Calculated properties

| compound | space group | system | method | migration barrier for Ag by vacancies, by a learned potential [eV] |
|---|---|---|---|---|
| rock-salt AgCl | Fm-3m | ion: Ag, by: vacancy, directions: 1 | a learned potential (on structures that it relaxed and DFT didn't) | 0.25 |